Simulation summary

Sr2CdF6 (strontium cadmium fluoride) in I4/mmm, tetragonal, (101) surface by r²SCAN+rVV10 => surface energy 0.63 J/m²
TiO(SO4) in P4/n, (111) surface by r²SCAN+U+rVV10 => surface energy 0.77 J/m²
Pt3Rh6Se16 (platinum rhodium selenide) in P3m1, trigonal, (0001) surface, another cut of the same face by r²SCAN+rVV10 => surface energy 0.35 J/m²
Cs2WO4 in Pnma, (013) surface by r²SCAN+rVV10 => surface energy 0.33 J/m²
AgMg3PdVO4(PO4)2(001) surface in C2/c, monoclinic by r²SCAN+rVV10 => surface energy 1.13 J/m²
AgAuSe in C2/m, (11-1) surface by r²SCAN => surface energy 0.24 J/m²
KNiBO3(201) surface in P2_13, cubic by r²SCAN+U => surface energy 0.65 J/m²
intermetallic MnSn2(110) surface in I4/mcm, tetragonal by r²SCAN => surface energy 0.68 J/m²
Y7Ga16Sb (yttrium gallium antimonide) in P6/mmm, hexagonal, (11-22) surface by r²SCAN => surface energy 1.01 J/m²
Ba2WO5 (barium tungsten oxide) in Pnma, orthorhombic, (001) surface by r²SCAN => surface energy 0.48 J/m²
CuGeO3(100) surface in P2_1/m, monoclinic, another cut of the same face by r²SCAN+U+rVV10 => surface energy 0.38 J/m²
Na2Sr2(O2)3(211) surface in I2_13, cubic by r²SCAN (remark: may be polar) => surface energy 0.74 J/m²
K3LaAs2 (potassium lanthanum arsenide) in Ibam, orthorhombic, (010) surface by r²SCAN => surface energy 0.27 J/m²
BaSrScGaSnO3(203) surface in P4/nmm, tetragonal by r²SCAN => surface energy 0.66 J/m²
Ba4TiN4 (barium titanium nitride) in P-1, triclinic, (10-1) surface by r²SCAN => surface energy 0.44 J/m²
La8RuTa7O31N(01-1) surface in P1, triclinic by r²SCAN => surface energy 1.19 J/m²